Calculated properties

NaZnPOS3 [P1] | r2SCAN | d_NN(P–O): 1.54 Å | d_NN(Zn–O): 2.01 Å | d_NN(P–S): 2.04 Å | d_NN(Na–O): 2.30 Å
ThPdIn [P-62m] | r2SCAN | B_0: 107 GPa
Ag2BeGeS4 [I-4] | r2SCAN | 4d-projected electron count per Ag site in the occupied bands: 9.8 | occupied Ag 4d band centre relative to the VBM: -2.89 eV | 4s-projected electron count per Ge site in the occupied bands: 1.2 | occupied Ge 4s band centre relative to the VBM: -10.24 eV | 4p-projected electron count per Ge site in the occupied bands: 2.2 | 3p-projected electron count per S site in the occupied bands: 4.7
SrAu4Ga2Al [R-3m] | r2SCAN | 5d-projected electron count per Au site in the occupied bands: 9.6 | mean energy of the filled gold 5d states measured from the Fermi level: -5.21 eV | 4s-projected electron count per Ga site in the occupied bands: 1.5 | mean energy of the filled gallium 4s states measured from the Fermi level: -6.18 eV | 4p-projected electron count per Ga site in the occupied bands: 2.4 | mean energy of the filled gallium 4p states measured from the Fermi level: -3.38 eV
Ni2GaTe3 [P-3m1] | r2SCAN+rVV10 | Ni-3d N(E_F) per eV per Ni atom: 0.35 | Ga-4s N(E_F) per eV per Ga atom: 0.11 | Ga-4p N(E_F) per eV per Ga atom: 0.32 | Te-5s N(E_F) per eV per Te atom: 0.025 | Te-5p N(E_F) per eV per Te atom: 0.25
CsGdTeS [P-6m2] | r2SCAN+rVV10 shifted to the HSE06 gap | calculated excess of the optical onset over the energy gap: 0.55 eV | direct absorption edge (α = 10 μm⁻¹): 2.70 eV | optical absorption coefficient for vertical transitions at a wavelength of 589 nm: 0.25 per μm | ideal solar conversion efficiency of a 0.5 micron thick PV cell without phonon-assisted absorption: 13.4 %
BaMg3Cu [Pm-3m] | r2SCAN | atomic volume: 27.0 Å³/atom
C7H6NNaO3S2 [P212121] | r2SCAN+rVV10 | formation energy per atom: -0.40 eV/atom
Ba8InSn2 [C2/m] | r2SCAN (remark: metallic, and in good metals electrons carry most of the heat) | bulk modulus divided by modulus of rigidity: 1.73 | longitudinal sound velocity: 2.50 km/s | transverse sound velocity: 1.43 km/s | v_m: 1.58 km/s | Debye characteristic temperature: 131 K | glass limit of κ_lat: 0.23 W/(m K)
LaMn3Ti4O12 [Im-3] | r2SCAN+U | 11 component of the elastic stiffness tensor in Voigt notation: 365 GPa | 12 component of the elastic stiffness tensor in Voigt notation: 130 GPa | 44 component of the elastic stiffness tensor in Voigt notation: 94.1 GPa
Cs2DyCl5 [Pnma] | r2SCAN+rVV10 | m_e* (DOS): 4.0 m0 | N_c at room temperature: 2e+20 per cm³ | energy of the next conduction band above the lowest one: 0.00 eV | hole mass: 3.7 m0 | hole DOS effective mass: 3.7 m0 | valence-band effective DOS at room temperature: 1.8e+20 per cm³
LaBiSe3 [Cmcm] | r2SCAN+rVV10 shifted to the HSE06 gap | calculated excess of the optical onset over the energy gap: 0.30 eV | direct absorption edge (α = 10 μm⁻¹): 2.40 eV | optical absorption coefficient for vertical transitions at a wavelength of 589 nm: 5.4 per μm | ideal solar conversion efficiency of a 0.5 micron thick PV cell without phonon-assisted absorption: 25.0 %
CaMgInSn [Pmmm] | r2SCAN | mean Ca Bader volume: 14.4 Å³ | mean Mg Bader volume: 9.9 Å³ | mean In Bader volume: 35.8 Å³ | mean Sn Bader volume: 40.0 Å³
LaYBiAs [R3m] | r2SCAN+rVV10 | σ_abs/V for a small spherical nanoparticle in water at λ = 400–700 nm: 11 μm²/μm³ | σ_abs/V for a small spherical nanoparticle in water at λ = 700–1350 nm: 5.3 μm²/μm³
Pd7AgSe2 [I4/mmm] | r2SCAN | atomic volume: 16.7 Å³/atom
Sr2Rh3PdGe4 [P-4m2] | r2SCAN | real part of the dielectric function at 633 nm: -7.6 | optical dielectric constant (imaginary part, 633 nm): 8.4